Calculated properties

Br4F2Rb2Ta(1 1 0) surface (No. 12) (17.8 Å film) was studied in PBEsol, where its work function equals 3.5 eV. MgZr3Ir2NiAlGa (Pm) was studied in PBEsol, where its volume per atom equals 17 Å^3/atom. AuCu5Pt6 (No. 71) was studied in MACE-MPA-0 (machine-learned potential), where its volume per atom equals 14 Å^3/atom. Within r2SCAN+D3(BJ)-ATM, a neutral vacancy on the As sublattice (V_As) (site 2 of 2) in Al2AsSb (No. 156) (32-atom cell) (remark: doubtful: the moment doesn't fit the electron count, so bands are partly filled on this k-mesh) is found to have a total magnetic moment per cell of 0.778 μ_B and a largest atomic spin magnetic moment of 0.087 μ_B. Within PBEsol, AuCo2Cu3Sn6(11-20) surface (No. 149) (3.5 Å film) is found to have a work function of 4.5 eV. Within vdW-DF3-opt2, a neutral Ga vacancy (site 2 of 3) in Ga5AlP4Sb2 (Pmm2) (48-atom cell, from the pure elements) (remark: doubtful: it includes the strain energy of another functional's geometry) is found to have a defect formation enthalpy ΔHf of 2.0 eV. S substituting for N (S_N) in B5N4P (No. 82) (1 in 16) was studied in PET-OMat-S (machine-learned potential), where its substitution energy E_sub equals 3.1 eV. Ca2HfN4Ta (No. 10) was studied in PBEsol, where its density of electronic states g(E) within roughly 0.4 eV on either side of the Fermi level equals 0.197 states/eV per atom. Within MS-B86bl, Hg2Se4TeZn3(0 1 0) surface (No. 160) (6.3 Å film) is found to have a calculated lowest direct band-gap energy E_dir of 1.335 eV. The (11-20) surface of HfZr2NbN4 (R-3m) (8.0 Å film) was studied in r2SCAN+SOC, where its work function equals 3.2 eV. Within r²SCAN, the (110) surface of Fe3CoNi (P4mm) (5.2 Å film) (remark: doubtful: it includes the strain energy of another functional's geometry) is found to have a surface energy σ of 2.4 J m⁻². Within r²SCAN, AgAu2CuSn2(1 0 0) surface (No. 71) (7.9 Å film) is found to have a mean nearest-neighbour distance of 2.689 Å, a distance between the top and bottom atomic planes of the slab of 6.020 Å and a minimum atomic pair distance r_min of 2.627 Å. Within PET-OMat-S (machine-learned potential), Bi2Li3Nd(10-10) surface (No. 164) (4.0 Å film) is found to have a surface energy σ of 0.7 J m⁻². Within PBEsol, a neutral native Ta interstitial (Ta_i) in C5TaTi5 (No. 2) (33-atom cell) is found to have a density of electronic states g(E) within roughly 0.4 eV on either side of the Fermi level of 0.322 states/eV per atom. Within HSE06, La2LuO6Y (No. 14) is found to have a cell parameter a of 5.838 Å, a lattice constant b of 6.040 Å and a c lattice constant of 10.28 Å. Within PBEsol, Pt10GeSi4 (C2/m) is found to have a formation energy of -0.7 eV/atom.